Within r2SCAN+rVV10, a single Rh atom adsorbed on Re(0001) (remark: this method missed its lab check on barriers) is found to have a hopping diffusion barrier in the easiest direction of 0.564 eV.
Within GGA-PBEsol, a single Sn adatom on Si(100)-(2×1):H (1 H per Si dimer atom) (remark: the same calculation in r2SCAN+rVV10 missed its lab check on barriers; a lower route may have been missed) is found to have a hopping diffusion barrier in the easiest direction of 1.240 eV.
Within r2SCAN+rVV10, an isolated copper adatom on the (111) surface of gold subjected to 3% tensile biaxial strain (remark: not checked against measurements) is found to have a hopping diffusion barrier in the easiest direction of 0.108 eV and a barrier for exchange with a surface atom of 0.460 eV.
Within RPBE, a single tungsten adatom on the (100) surface of copper with quarter-monolayer sulfur coverage (remark: not checked against measurements; the adatom is metastable, as it's lower once it enters or rearranges the surface; it may sink or react before it hops; the added element's arrangement is assumed) is found to have a hopping diffusion barrier in the easiest direction of 1.299 eV.